Calculated properties

Ni3Ga4Al3 (Im-3m), (111) surface by the study of adsorption in BEEF-vdW (on RPBE's structures) → σ_BEEF-vdW(ΔE_ads(H)) 0.07 eV, BEEF-vdW ensemble standard deviation of the CO adsorption energy 0.11 eV, standard deviation of E_ads(H) − E_ads(CO) over the BEEF-vdW ensemble 0.07 eV
SrRuO3 (Pnma), neutral O vacancy, O-rich by DFT-r2SCAN → formation energy 3.99 eV